## monoclinic ZrO2 (P21/c), Cl on O's site next to interstitial H, charge -1, spin 1/2, on the O site with 3 Zr at a mean 2.09 Å, about C1 symmetry, nucleus: Zr with 7 O at 2.05 to 2.34 Å and 1 Cl at 3.28 Å, 4.02 Å from the atom with the most spin
hybrid DFT (HSE06) results
remark: hardly checked against measurements for such a metal; much of the isotropic part may be the PAW potential's error; the isotropic part is numerically unsure by about 3 MHz; the orbital term is left out, and may be large; the isotropic part lacks core polarization
⁹¹Zr Fermi contact term A_iso: 4.06 MHz

## ordered Hf0.5Zr0.5O2 (Pc, No. 7), Sr_Hf-v_O, polar orthorhombic phase, Hf and Zr in alternate (001) planes, charge +1, spin 1/2, on the O site with 2 Hf and 1 Zr at a mean 2.11 Å, about C1 symmetry, nucleus: Zr with 7 O at 2.06 to 2.29 Å, 2.09 Å from the atom with the most spin
r2SCAN on HSE06 geometries results
remark: this charge is never the stable one; the isotropic part is numerically unsure by about 3 MHz; the isotropic part lacks core polarization; in a test radical the isotropic part was over 25% off the all-electron value
⁹¹Zr Fermi contact term A_iso: 11.5 MHz